DFT results

[r2SCAN+D3(BJ)] C6H6N4O2 in P-1, No. 2, ε_biax = -2% in the (100) plane: ΔE vs. the undeformed cell = 1.079 meV atom⁻¹, half-trace of the in-plane stress tensor (compression negative) = -1.036 GPa
[r2SCAN] YAu2GaAl in P4/nmm, No. 129, ε_biax = -1.6% in the (001) plane (remark: doubtful): ΔE vs. the undeformed cell = 3.818 meV atom⁻¹
[PET-OMAD-S (machine-learned potential)] Zr2GeC MAX phase in P63/mmc, +2.25% biaxial strain in the (0001) plane: ΔE vs. the undeformed cell = 13.19 meV atom⁻¹, half-trace of the in-plane stress tensor (compression negative) = 5.596 GPa
[PET-OMAD-S (machine-learned potential)] Pb3SnSeTe2S in Pmm2, No. 25, ε_biax = +1.6% in the (001) plane: ΔE vs. the undeformed cell = 3.707 meV atom⁻¹, half-trace of the in-plane stress tensor (compression negative) = 1.215 GPa
[MACE-MPA-0 (machine-learned potential)] Ti3VRu2Si4 in Amm2, No. 38, uniaxial strain ∥ [010]: -1.5% (remark: doubtful: it relaxed to a cell whose proportions differ from the given one's by over 8%): ΔE vs. the undeformed cell = 2.471 meV atom⁻¹, σ (uniaxial, tension positive) = -3.720 GPa
[PBEsol] bixbyite In2O3, ε_biax = -1.5% in the (111) plane: ΔE vs. the undeformed cell = 4.768 meV atom⁻¹, half-trace of the in-plane stress tensor (compression negative) = -3.777 GPa
[vdW-DF-cx] Cu2ZnGeTe4 in I-42m, -0.5% biaxial strain in the (110) plane: ΔE vs. the undeformed cell = 0.428 meV atom⁻¹, half-trace of the in-plane stress tensor (compression negative) = -0.475 GPa
[r2SCAN] CuGaSi2O6 in R3, No. 146, ε_biax = +1% in the (0001) plane: ΔE vs. the undeformed cell = 2.810 meV atom⁻¹, half-trace of the in-plane stress tensor (compression negative) = 5.381 GPa
[PBEsol] Pb5STe2Se2 in Imm2, No. 44, uniaxial strain ∥ [010]: +0.5%: ΔE vs. the undeformed cell = 0.272 meV atom⁻¹, σ (uniaxial, tension positive) = 0.609 GPa
[r2SCAN+SOC] SrAg4Zn in P-6m2, +1% biaxial strain in the (0001) plane: ΔE vs. the undeformed cell = 1.304 meV atom⁻¹, half-trace of the in-plane stress tensor (compression negative) = 1.004 GPa
[GFN1-xTB (tight binding)] Pb5SSe4 in C2/m, No. 12, ε_biax = +1% in the (001) plane: ΔE vs. the undeformed cell = 2.148 meV atom⁻¹, half-trace of the in-plane stress tensor (compression negative) = 1.380 GPa
[PBEsol] La3Cu3Bi4 in I-43d, No. 220, +2% axial strain along [110] at fixed cross-section: ΔE vs. the undeformed cell = 3.875 meV atom⁻¹, σ (uniaxial, tension positive) = 2.499 GPa
[MEAM (force field)] MnFeNi2 in Pmmm, No. 47, uniaxial strain ∥ [001]: +1.5% (remark: not the ground state): ΔE vs. the undeformed cell = 1.465 meV atom⁻¹, σ (uniaxial, tension positive) = 2.626 GPa
[r2SCAN] MgPdAu6 in I4/mmm, No. 139, -2.4% (001) biaxial strain, out-of-plane dimension fixed (remark: doubtful): ΔE vs. the undeformed cell = 20.20 meV atom⁻¹
[r2SCAN+D3(BJ)] C2H6N10O2 in P-1, No. 2, +2% (001) biaxial strain, out-of-plane dimension fixed: ΔE vs. the undeformed cell = 1.342 meV atom⁻¹, half-trace of the in-plane stress tensor (compression negative) = 1.128 GPa
[PET-OMat-S (machine-learned potential)] Zr4PSe5 in C2/m, +2.4% biaxial strain in the (001) plane: ΔE vs. the undeformed cell = 9.843 meV atom⁻¹, half-trace of the in-plane stress tensor (compression negative) = 2.708 GPa
[HSE06] Nb3Al2Mo4 in P-3m1, No. 164, uniaxial strain ∥ [1-100]: -1.5%: ΔE vs. the undeformed cell = 1.663 meV atom⁻¹, σ (uniaxial, tension positive) = -2.564 GPa
[Stillinger-Weber (force field)] Hg2Zn3Te5 in I-4m2, No. 119, ε_biax = +3% in the (001) plane: ΔE vs. the undeformed cell = 10.89 meV atom⁻¹, half-trace of the in-plane stress tensor (compression negative) = 1.887 GPa
[SevenNet-l3i5 (machine-learned potential)] Fe4CoPd2Ni in I4/mmm, No. 139, ε_biax = +2.4% in the (001) plane: ΔE vs. the undeformed cell = 7.529 meV atom⁻¹, half-trace of the in-plane stress tensor (compression negative) = 3.572 GPa
[MACE-MPA-0+D3(BJ) (machine-learned potential)] ScSb3Se4Te2, sheet, +3% in-plane uniaxial strain perpendicular to the shortest lattice vector: ΔE vs. the undeformed cell = 4.246 meV atom⁻¹, 2D uniaxial stress σ (positive in tension) = 1.570 N/m
[PBEsol] Fe3Al2Si in P-3m1, No. 164, ε_biax = -1% in the (0001) plane (remark: doubtful): ΔE vs. the undeformed cell = 3.432 meV atom⁻¹
[MACE-MPA-0 (machine-learned potential)] Cs2NaVI6 in P-3m1, +1.5% shear strain between [1-100] and [0001]: ΔE vs. the undeformed cell = 0.097 meV atom⁻¹, σ_shear = 0.044 GPa
[GFN1-xTB (tight binding)] SnPb7Se4Te4 in Pm, -1.6% biaxial strain in the (010) plane: ΔE vs. the undeformed cell = 6.791 meV atom⁻¹, half-trace of the in-plane stress tensor (compression negative) = -2.439 GPa
[r2SCAN] BaCuZn2 in Cmcm, +3% biaxial strain in the (100) plane: ΔE vs. the undeformed cell = 9.075 meV atom⁻¹, half-trace of the in-plane stress tensor (compression negative) = 1.839 GPa